Calculated properties

[r2SCAN+rVV10 with HSE06 band edges] cubic SrSe(100) on half-Heusler YNiSb(110), lattice match 2: hole barrier from SrSe into YNiSb = -1.74 eV, electron barrier from YNiSb into SrSe = 0.794 eV
[r2SCAN+rVV10 with HSE06 band edges] orthorhombic MoO3(100) on cubic CsPbBr3(100): hole barrier from MoO3 into CsPbBr3 = -2.80 eV, electron barrier from CsPbBr3 into MoO3 = -0.616 eV
[r2SCAN+rVV10 with HSE06 band edges] Pnma CaTiO3(100) on P2/c InTaO4(110): hole barrier from CaTiO3 into InTaO4 = 0.475 eV, electron barrier from InTaO4 into CaTiO3 = -0.958 eV
[r2SCAN+rVV10 with HSE06 band edges] hexagonal GaS(0001) on rhombohedral CrCl3(0001): hole barrier from GaS into CrCl3 = 2.37 eV, electron barrier from CrCl3 into GaS = 0.739 eV
[r2SCAN+rVV10 with HSE06 band edges] cubic MgAl2O4(100) on orthorhombic SrHfO3(010), lattice match 2: hole barrier from MgAl2O4 into SrHfO3 = -0.915 eV, electron barrier from SrHfO3 into MgAl2O4 = 0.613 eV
[r2SCAN+rVV10 with HSE06 band edges] cubic CaS(100) on trigonal Te(10-10): hole barrier from CaS into Te = -1.01 eV, electron barrier from Te into CaS = 1.97 eV
[r2SCAN+rVV10 with HSE06 band edges] t-ZrO2(001) on trigonal Te(10-10): hole barrier from ZrO2 into Te = -3.48 eV, electron barrier from Te into ZrO2 = 1.80 eV
[r2SCAN+rVV10 with HSE06 band edges] orthorhombic SnS(100) on trigonal Te(10-10): hole barrier from SnS into Te = -0.122 eV, electron barrier from Te into SnS = 0.695 eV
[r2SCAN+rVV10 with HSE06 band edges] Fm-3m MgS(100) on P63/mmc MoTe2(0001): hole barrier from MgS into MoTe2 = -0.811 eV, electron barrier from MoTe2 into MgS = 1.81 eV
[r2SCAN+rVV10 with HSE06 band edges] cubic ZnTe(110) on tetragonal Bi2O2Te(103): hole barrier from ZnTe into Bi2O2Te = -0.0530 eV, electron barrier from Bi2O2Te into ZnTe = 1.78 eV
[r2SCAN+rVV10 with HSE06 band edges] cubic BaF2(111) on trigonal Mg3Sb2(0001), lattice match 2: hole barrier from BaF2 into Mg3Sb2 = -6.39 eV, electron barrier from Mg3Sb2 into BaF2 = 1.93 eV
[r2SCAN+rVV10 with HSE06 band edges] monoclinic V2O5(001) on t-HfO2(101): hole barrier from V2O5 into HfO2 = -1.48 eV, electron barrier from HfO2 into V2O5 = -4.95 eV
[r2SCAN+rVV10 with HSE06 band edges] cubic RbCl(110) on rhombohedral SrCN2(01-12): hole barrier from RbCl into SrCN2 = -2.42 eV, electron barrier from SrCN2 into RbCl = -0.535 eV
[r2SCAN+rVV10 with HSE06 band edges] cubic KHgF3(110) on rhombohedral RbSmS2(10-14) (remark: 4f levels left out): hole barrier from KHgF3 into RbSmS2 = -1.09 eV, electron barrier from RbSmS2 into KHgF3 = -2.01 eV
[r2SCAN+rVV10 with HSE06 band edges] P63mc ZnO(11-20) on Fm-3m Rb2Se(110): hole barrier from ZnO into Rb2Se = -1.82 eV, electron barrier from Rb2Se into ZnO = -1.93 eV
[r2SCAN+rVV10 with HSE06 band edges] cubic BaZrO3(100) on tetragonal PtS(001), lattice match 2: hole barrier from BaZrO3 into PtS = -0.416 eV, electron barrier from PtS into BaZrO3 = 2.70 eV
[r2SCAN+rVV10 with HSE06 band edges] P-3m1 CaO2H2(0001) on Pmn21 Cu2ZnSiS4(010): hole barrier from CaO2H2 into Cu2ZnSiS4 = -0.426 eV, electron barrier from Cu2ZnSiS4 into CaO2H2 = 3.02 eV
[r2SCAN+rVV10 with HSE06 band edges] Pmc21 ScAlN2(110) [wurtzite (10-10)] on F-43m BAs(110): hole barrier from ScAlN2 into BAs = -2.68 eV, electron barrier from BAs into ScAlN2 = -0.223 eV
[r2SCAN+rVV10 with HSE06 band edges] cubic SrTiO3(100) on monoclinic AlNbO4(001): hole barrier from SrTiO3 into AlNbO4 = 0.444 eV, electron barrier from AlNbO4 into SrTiO3 = -1.34 eV
[r2SCAN+rVV10 with HSE06 band edges] orthorhombic perovskite YScO3(100) on orthorhombic perovskite BaTiO3(010), lattice match 2: hole barrier from YScO3 into BaTiO3 = -0.0535 eV, electron barrier from BaTiO3 into YScO3 = 2.73 eV
[r2SCAN+rVV10 with HSE06 band edges] rhombohedral InF3(01-12) on cubic ZnGa2O4(111): hole barrier from InF3 into ZnGa2O4 = -4.62 eV, electron barrier from ZnGa2O4 into InF3 = -2.60 eV
[r2SCAN+rVV10 with HSE06 band edges] cubic ZnSe(110) on cubic Si(110): hole barrier from ZnSe into Si = -0.966 eV, electron barrier from Si into ZnSe = 0.259 eV [measured: the interface of Si with ZnSe: valence band offset = 1.25 eV (in size, amorphous Si on cleaved ZnSe, photoemission), conduction band offset = 0.22 eV (in size, amorphous Si on cleaved ZnSe, photoemission)]
[r2SCAN+rVV10 with HSE06 band edges] α-GaF3(11-20) on tetragonal GeO2(100): hole barrier from GaF3 into GeO2 = -2.91 eV, electron barrier from GeO2 into GaF3 = 1.10 eV
[r2SCAN+rVV10 with HSE06 band edges] orthorhombic ScAlO3(110) on rhombohedral Th3N4(0001): hole barrier from ScAlO3 into Th3N4 = -2.79 eV, electron barrier from Th3N4 into ScAlO3 = 1.51 eV